PdCuZn2 [P4/mmm], substitutional Pt impurity at the Pd site (PtPd), 1 in 8
functional: BEEF-vdW
N(E) within ~0.4 eV of EF: 0.331 states/eV per atom

Hf2TiMoN2 [Amm2], (010)-oriented surface, 3.7 Å film
functional: optB88-vdW
work function φ: 3.96 eV

VCrMnSi [F-43m]
functional: PET-OMat-S (machine-learned potential)
remark: without LO-TO splitting
highest optical phonon frequency at Γ: 353 1/cm

SrCu2Se2 [P-3m1], (11-20)-oriented surface, 6.2 Å film
functional: GGA-PBEsol
surface formation energy: 0.45 J/m²

LaPdAuAg [R3m], (11-20)-oriented surface, 4.6 Å film
functional: r2SCAN+SOC
N(E) within ~0.2 eV of EF: 0.442 states/eV per atom

fcc iridium [Fm-3m], (311)-oriented surface, 3.5 Å film
functional: HSE06
calculated band-gap energy: 0.00 eV
measured: bulk Ir (fcc, Fm-3m): band gap 0 eV (a metal, no gap)

C54-titanium disilicide, substitutional Ag impurity at the Ti site (AgTi), 1 in 12
functional: GGA-PBEsol
N(E) within ~0.4 eV of EF: 0.368 states/eV per atom

SrPtAgGa2 [P4/nmm]
functional: r²SCAN
N(E) within ~0.2 eV of EF: 0.496 states/eV per atom

SrIrRh2In4 [C2/m]
functional: vdW-DF2
N(E) within ~0.4 eV of EF: 0.529 states/eV per atom

RuPdGeSi [Pmn21], (100) surface, 9.4 Å film
functional: LAK
work function φ: 4.58 eV

Mg2In3MnS8 [R-3m], substitutional Ga impurity at the Mg site (GaMg), 1 in 4
functional: HSE06
N(E) within ~0.4 eV of EF: 0.103 states/eV per atom
DOS spin polarization near EF: 99.86 %
total spin moment per cell: 9 μB
maximum spin magnetic moment on a single atom: 4.527 μB

TaW6 [I4/mmm], substitutional Mn impurity at the W site (MnW) (site 3 of 3), 1 in 30
functional: GGA-PBEsol
N(E) within ~0.4 eV of EF: 0.468 states/eV per atom
DOS spin polarization near EF: 12.18 %
total spin moment per cell: 1.123 μB
maximum spin magnetic moment on a single atom: 1.396 μB

Fe2RhPd [P4/mmm], substitutional Li impurity at the Pd site (LiPd), 1 in 8
functional: HSE06
remark: doubtful: it includes the strain energy of another functional's geometry
ΔE_sub: 1.22 eV

BaScP2O8 [P-3m1], neutral Li interstitial (Li(i)), 36-atom cell, from the pure elements
functional: HSE06
remark: doubtful: it includes the strain energy of another functional's geometry
defect formation energy: -5.32 eV

Sc6AlGaO [F-43m]
functional: SCAN+rVV10
N(E) within ~0.4 eV of EF: 0.969 states/eV per atom
mixing enthalpy with respect to Fm-3m Sc6Ga2O and Fm-3m Sc6Al2O: 0.804 meV/atom

Rh2AsSb [P21/c]
functional: r²SCAN
formation energy: -0.51 eV atom⁻¹

scandium iodide (ScI3) [R-3]
functional: WC
remark: doubtful: it includes the strain energy of another functional's geometry
formation energy: -1.48 eV atom⁻¹
measured: formation enthalpy -552 kJ/mol (FeCl3 type, 298 K)

CsBr2 [I4/mmm], (110)-oriented surface, 10.3 Å film
functional: HSE06
electron affinity χ: 3.05 eV

La3NTe3 [C2/m], P substituting for N, 1 in 4
functional: HSE06
remark: doubtful: it includes the strain energy of another functional's geometry
ΔE_sub: 1.94 eV

WTiMo2S8 [P3m1], substitutional Cr impurity at the Mo site (CrMo) (site 1 of 2), 1 in 6
functional: r²SCAN
N(E) within ~0.4 eV of EF: 0.143 states/eV per atom

TiCo7Al8 [Cmmm], middle pair
functional: r2SCAN+rVV10
remark: doubtful: the reference from which the result counts may be unsound
defect pairing energy (negative when pairing is favourable): -0.464 eV

Ge8S3Se4Te [Cm], substitutional Li impurity at the Ge site (LiGe) (site 5 of 8), 1 in 24
functional: GGA-PBEsol
unit cell dimension a: 6.723 Å
lattice parameter b: 3.874 Å
lattice parameter c: 26.06 Å
mean dopant–neighbour distance over the 3 closest atoms: 2.580 Å
relative change in volume per atom: -1.189 %

In8P2As3Sb3 [Cm], substitutional Zn impurity at the In site (ZnIn) (site 1 of 8), 1 in 24
functional: r²SCAN
unit cell dimension a: 7.572 Å
lattice parameter b: 4.372 Å
lattice parameter c: 28.99 Å
mean dopant–neighbour distance over the 4 closest atoms: 2.563 Å
relative change in volume per atom: -1.188 %

NiAgZn4, thin (100)-oriented layer, about 13 Å thick ({001} on the underlying tetragonal axes)
functional: GGA-PBEsol
N(E) within ~0.2 eV of EF: 0.312 states/eV per atom

GeSi7 [Pmn21], neutral Si vacancy (VSi) (site 6 of 7), 32-atom cell, Si-rich
functional: GGA-PBEsol
remark: doubtful
defect formation energy: 3.06 eV

WMoSe2Te2 [Cm], two-dimensional structure, 2 layers
functional: LDA
IP: 5.16 eV

Mg4PtPdGe2 [P-6m2], (11-20)-oriented surface, 8.8 Å film
functional: r²SCAN
surface formation energy: 0.93 J/m²

Ag2GeS2Te [Imm2]
functional: HSE06
formation energy: -0.26 eV atom⁻¹

Ac2SH4 [R-3m], neutral H vacancy (VH) (11-fold site), 49-atom cell
functional: HSE06
calculated largest Eg near the Fermi energy: 2.079 eV
calculated E_LUMO − E_HOMO: 1.078 eV
total spin moment per cell: 1 μB
maximum spin magnetic moment on a single atom: 0.034 μB

PtBi2Se [R-3m]
functional: SevenNet-0 (machine-learned potential)
remark: doubtful: it relaxed to a cell whose proportions differ from the given one's by over 8%
Hill-averaged shear modulus GH: 7.34 GPa
modulus of elasticity (Hill average): 21.14 GPa
elastic tensor component C11: 70.06 GPa
elastic tensor component C12: 49.77 GPa
elastic tensor component C13: 54.78 GPa
elastic tensor component C33: 70.46 GPa

Ga4Se3Te3 [Cm], neutral Se-on-Te antisite defect (SeTe) (site 2 of 3), 30-atom cell, from the pure elements
functional: PET-OMat-S (machine-learned potential)
defect formation energy: -0.39 eV

SrCaSn6 [R-3m], (0001)-oriented surface, 10.9 Å film
functional: PET-MAD-S 1.6 (machine-learned potential)
surface formation energy: 0.39 J/m²